crystal	case	method	remark	mean bond length of Al [Å]	shortest bond of Al [Å]	effective coordination number of Al	largest displacement of Al from its ideal site [Å]	largest displacement of O from its ideal site [Å]
(Nd, Al) co-substituted perovskite SrTiO3 (4 Nd on Sr sites and 4 Al on Ti sites per 8 formula units)	one quasi-random cell, stress-free, space group Cc	r2SCAN+rVV10	not checked against measurements	1.913	1.897	6	0.01	0.43